tetragonal CsKHCl (No. 99), S-on-Cl substitution (SCl), 1 in 8 by r2SCAN+D3(BJ) (remark: doubtful: it includes the strain energy of another functional's geometry) => substitution energy 3.18 eV
2H-silicon carbide, B-on-C substitution (BC), 1 in 18 by PBE (remark: doubtful: it includes the strain energy of another functional's geometry) => substitution energy 2.18 eV
monoclinic ordered In0.5Al0.5N (No. 8), C-on-N substitution (CN) (site 4 of 6), 1 in 18 by PBEsol => substitution energy 4.03 eV
hexagonal molybdenum mononitride (No. 194), P-on-N substitution (PN), 1 in 16 by LDA (remark: doubtful: it includes the strain energy of another functional's geometry) => substitution energy 2.50 eV